Calculated properties

MACE-MPA-0 (machine-learned potential) predicts that intermetallic MoPt3 (space group R-3m) has a formation energy of -0.19 eV per atom.
rSCAN predicts that intermetallic Ta3W4 (space group R3m) (remark: doubtful: it includes the strain energy of another functional's geometry) has a formation energy of -0.08 eV per atom.
DFT-PBEsol predicts that the cobalt rhodium arsenide CoRhAs2 (space group P-3m1) has a formation energy of -0.37 eV per atom.
DFT (LDA) gives Cs2LiOsC6N6 (space group Fm-3m) (remark: doubtful: it includes the strain energy of another functional's geometry) a formation energy of -0.14 eV per atom.
DFT-PBEsol predicts that CeY2In3 (space group P4/mmm) has a formation energy of -0.48 eV per atom.
DFT-PBEsol predicts that TiRuAs2O8 (space group Amm2) has a formation energy of -1.43 eV per atom.
DFT-HSE06 predicts that the cadmium indium antimonide Cd6InSb (space group I4/mmm) has a formation energy of 0.06 eV per atom.
rMS-RPBEl gives the rubidium sodium manganese oxide RbNa2MnO4 (space group I-4) (remark: doubtful: it includes the strain energy of another functional's geometry) a formation energy of -1.53 eV per atom.
DFT-r2SCAN predicts that the lead zirconium tin oxide Pb2ZrSnO6 (space group Pm) has a formation energy of -2.19 eV per atom.
DFT-r2SCAN predicts that intermetallic Nb6AgPd3 (space group Amm2) has a formation energy of -0.17 eV per atom.
MACE-MPA-0 (machine-learned potential) predicts that Ba2MgSeO6 (space group Fm-3m) has a formation energy of -2.16 eV per atom.
DFT-PBEsol gives the lutetium zirconium titanium germanide LuZr4TiGe4 (space group P4/m) a formation energy of -0.83 eV per atom.
DFT-PBEsol predicts that InGa2BAs4 (space group R3m) has a formation energy of -0.01 eV per atom.
MACE-MPA-0 (machine-learned potential) predicts that Zr3NiGe2Si2 (space group Pmm2) has a formation energy of -0.49 eV per atom.
DFT-PBEsol gives Ag6In2SnSb (space group P-6m2) a formation energy of 0.07 eV per atom.
DFT-PBEsol gives Zn4MnSe4Te (space group I-4) a formation energy of -0.52 eV per atom.